crystal & symmetry & system & method & remark & highest zone-center phonon [cm-1] \\
\hline
SiC$_{2}$ (silicon dicarbide) & P$\bar{3}$m1 & -1% biaxial strain in the (0001) plane & PET-OMAD-S (machine-learned potential) & without LO-TO splitting & 1153 \\
MoNbTa$_{2}$C$_{4}$ & Cm & - & PET-OMAD-S (machine-learned potential) & without LO-TO splitting & 713 \\